A defect pair of a substitutional vanadium impurity at the Si site and the H interstitial in 4H-silicon carbide (P63mc, no. 186) (4H polytype, charge -2, spin 1, on the quasi-cubic site of Si, about Cs symmetry, nucleus: C with 3 Si at 1.82 to 1.84 Å and 1 V at 2.07 Å, 2.07 Å from the atom with the most spin) was studied in PBEsol on HSE06 geometries, where its isotropic ¹³C hyperfine coupling constant equals -10.6 MHz, its ¹³C anisotropic hyperfine parameter b (A∥ = a + 2b) equals 0.28 MHz and its Voronoi spin population of the atom equals 0.002 electrons.

Within HSE06, a defect pair of a substitutional As atom and a C self-interstitial in cubic carbon (Fd-3m, no. 227) (charge 0, spin 1/2, about Cs symmetry, nucleus: C with 4 C at 1.45 to 1.58 Å, 2.22 Å from the atom with the most spin, mean of 2 alike) (remark: its atoms moved far from the named sites) is found to have an isotropic ¹³C hyperfine coupling constant of 66.4 MHz, a ¹³C anisotropic hyperfine parameter b (A∥ = a + 2b) of 5.50 MHz, a Voronoi spin population of the atom of 0.041 electrons, a l = 0 projected spin population in the atom's PAW sphere of 0.009 electrons and a PAW-sphere p spin population of the atom of 0.025 electrons.